fluorinated (-111) surface of monoclinic ZrO2 with 18.0 F atoms per nm², ligand transfer F* + HBr → Br* + HF, which hands Br to a top Zr atom (originally bonded to 5 F and 3 O), cell area 1.33 nm²
functional: rev-vdW-DF2//r2SCAN+rVV10
remark: r2SCAN+rVV10 missed its lab check on barriers; no saddle was found; the ligand ends on another atom; the starting site has a lower form; the surface is metastable, as it has a lower form
activation barrier (from the adsorbed state): 0.64 eV